Simulation summary

Formula & Space group & System & Functional & Remark & Pair binding energy (positive when binding is favorable) [eV] \\
\hline
Cu (copper) & Fm-3m & substitutional Al-Cl pair (both on Cu sites), 108-site supercell, 2.94 Å apart, on lattice sites 2.53 Å apart, sharing no host neighbours & RPBE on rescaled r2SCAN geometries & the same calculation in r2SCAN missed its lab check on indium's pairs in Cu and Ag & -0.078 \\